We ran harmonic transition-state theory on r2SCAN+rVV10//rev-vdW-DF2 on the Pt(111) surface reaction step Al(CH₃)₃(s) + PtF₆(s) → Al(CH₃)₃F(s) + PtF₅(s), with (s) denoting an adsorbed surface species (remark: the same calculation in rev-vdW-DF2 missed its lab check on barriers; a bond is so stretched that an adsorbate may be little more than its pieces; only an estimate, as no saddle converged) and found that its log10 of the forward rate constant in s⁻¹ at 200 °C, per site at unit coverages is 12.7, its log10 of the forward rate constant in s⁻¹ at 300 °C, per site at unit coverages is 12.6, its log10 of the forward rate constant in s⁻¹ at 400 °C, per site at unit coverages is 12.6 and its log10 of the reverse reaction rate per site in s⁻¹ at unit coverages and 300 °C is -6.2.
When the etch step *AlCl + HCl(g) → *AlCl-Cl + H (on 1 N), where Cl is shared with Al (HCl splitting its H-Cl bond; once the site has reacted with 1 HCl) on bare AlN(10-10) (0.93 nm² cell) is calculated with RPBE//r2SCAN+rVV10 (remark: not checked against measurements; other bonds change too; the product isn't quite the equation's), the product energy minus the sum of the isolated reactant energies is -2.31 eV.
When Sᵢ diffusion in Si₂Ti (space group Fddd) (at rest S takes a site of Si and pushes that atom out, with a the shortest axis and c the longest, in the slowest direction, along [100]) is calculated with r2SCAN + harmonic transition-state theory (remark: not checked against measurements; the lowest interstitial has a host atom off its site, which may take a high barrier to reach; most of the impurity would be trapped at vacancies, so a measured diffusivity would be lower), the log10 of the diffusion coefficient in m²/s at 800 °C is -13.2 and the log10 of the diffusion pre-exponential factor D0 (m²/s) at 400 °C is -7.4.
We ran harmonic transition-state theory on RPBE//rev-vdW-DF2 on HCOOH* → HCOO* + H* on Ir(111) already carrying 7.8 × 10¹⁴ CO/cm² (1.03 nm² cell) (remark: the layer rearranges into a higher form than its reference, and a lower one may exist; the reactant is unbound in this method, so this means little) and found that its log10(kf/s⁻¹) at 200 °C is 9.0, its log10(kf/s⁻¹) at 300 °C is 9.7 and its log10(kf/s⁻¹) at 400 °C is 10.2.
When an N atom (bonded to H and 2 C, and to Si of the surface) of intact adsorbed pyrrole on pristine (010) facet of Pnma NiSi (smallest lattice constant b) (coverage 0.89 per nm²) is calculated with r2SCAN on r2SCAN+rVV10 geometries (remark: the thin slab distorts; the surface is metastable, as it has a lower form), the Bader charge on N in the ground state is -1.29 e, the net Bader charge of the core-ionized nitrogen atom, core-hole charge included is -1.23 e and the Bader electrons gained by the adsorbate upon core-hole creation (overestimates the charge transfer) is 0.58.
We ran r2SCAN molecular dynamics on the antimony recoil atom in Sb₂Te₃ (tetradymite structure, bonded to 6 Te, 140-atom cell at 0 K, at r2SCAN+rVV10's lattice, kicked about 3° off [000-1], 49° from pointing at a bonded neighbour, on a line that passes 2.3 Å from the Sb atom 4.0 Å ahead) (remark: not checked against measurements) and found that its stored defect energy after relaxation (5.76 eV PKA) is 2.77 eV and its stored defect energy after relaxation (6.91 eV PKA) is 2.76 eV.
We ran r2SCAN+rVV10 on rescaled r2SCAN geometries on Ar bound to a monovacancy in Ti (space group P6₃/mmc) (remark: not checked against measurements) and found that its log₁₀ cv for 50% Ar trapping at 100 °C (cv in vacancies per host atom) is -36.9, its log₁₀ cv for 50% Ar trapping at 400 °C (cv in vacancies per host atom) is -21.3 and its log₁₀ cv for 50% Ar trapping at 800 °C (cv in vacancies per host atom) is -14.0.
When the Pt_Si defect in 4H-CSi (4H polytype, charge -1, spin 3/2, on the hexagonal site of Si, about C3v symmetry, nucleus: C with 4 Si at 1.87 to 1.90 Å, 4.8 Å from the atom with the most spin, mean of 3 alike) is calculated with DD-PBE0 on HSE06 geometries, the isotropic HFCC for ¹³C is 3.93 MHz, the axial component b of the carbon-13 hyperfine tensor (A∥ = a + 2b) is 0.61 MHz and the spin-up minus spin-down electron count in the atom's Voronoi cell is 0.016 electrons.
We ran harmonic transition-state theory on r2SCAN+rVV10//rev-vdW-DF2 on the reaction Si3H8* + I* → SiH3SiH2SiH2* + HI* on Mo/Si-terminated tetragonal MoSi2(110) (remark: the same calculation in rev-vdW-DF2 missed its lab check on barriers; an adsorbate has partly split) and found that its log10 of the forward rate constant in s⁻¹ at 200 °C, per site at unit coverages is 0.5, its log10 of the forward rate constant in s⁻¹ at 300 °C, per site at unit coverages is 2.7 and its log10 of the forward rate constant in s⁻¹ at 400 °C, per site at unit coverages is 4.3.
We ran TASK on r2SCAN geometries on SiGe:S (F-43m, N_S = 7.3×10²⁰ cm⁻³, 3.12% of Si sites) (ordered alloy, periodic array of neutral dopants, at the undoped r2SCAN lattice, site symmetry -43m, no spin-orbit coupling) (remark: not checked against measurements) and found that its calculated bandgap of the undoped material is 1.105 eV.
We ran HSE06 ΔSCF on r2SCAN geometries on a Va_Ge-Hf_Ge pair in quartz-type GeO₂ (charge 0, atom: Hf with 5 O at 1.94 to 2.74 Å, part of the defect) (remark: such values missed their lab check, which had only other elements; the frozen core may make Hf's shifts 10 to 20% too large) and found that its Hf 4f XPS chemical shift vs. Hf on the Ge site (q = 0) is 0.42 eV.
When the conversion of adsorbed NH₃ and adsorbed fluorine into adsorbed NH₂ and adsorbed HF on Co/Si-terminated CoSi₂(110) is calculated with rev-vdW-DF2 (remark: this method missed its lab check), the activation barrier with respect to the separately adsorbed reactants is 1.42 eV.
When a Zn atom (bonded to 4 O at 1.86 to 2.48 Å) in a-In-Zn-O (cation ratio In:Zn = 1:3) (defect-free, quenched sample 7) is calculated with HSE06 on r2SCAN geometries (remark: such values missed their lab check; a learned potential made the glass), the ⁶⁷Zn C_Q is 40.1 MHz.
When Pt on Si's site in HfSiO4 (space group I41/amd) is calculated with G₀W₀@r2SCAN + r2SCAN relaxation energies (remark: spin-orbit coupling matters here, and is left out; less sure for a partly filled d or f shell; the host's gap may be too narrow; not converged with the cell's size; not checked against measurements), the trap level Et − Ev (1+/2+) is 0.79 eV, the trap level Et − Ev (0/1+) is 2.04 eV, the trap level Et − Ev (1-/0) is 3.54 eV and the trap level Et − Ev (2-/1-) is 4.59 eV.
We ran r2SCAN on a Si vacancy with added H near the interface of Si3N4 on Si(001) (3.8 Å into the Si from interface 1) (remark: one site in one model; one charge is only metastable; the passivant doesn't stay bonded at the defect; includes a wider rearrangement of the stack; its rebonding leaves an atom further out short of a bond; the same calculation in HSE06 missed its lab check) and found that its (+3/+2) charge transition level above the Si VBM is -0.65 eV and its (+2/+1) charge transition level above the Si VBM is -0.33 eV.
We ran HSE06 on a dangling bond of Ge3≡Ge• type near the Ge(111)/GeO₂ interface (0.8 Å into the Ge from interface 2) (remark: one site in one model) and found that its M_tot (spin) for charge state -1 is 0.00 μ_B, its Ge–Ge bond length, the shortest bond of the Ge atom, in charge state -1 is 2.501 Å and its IAO atomic charge of Ge for the defect in charge state -1 is 0.00 e.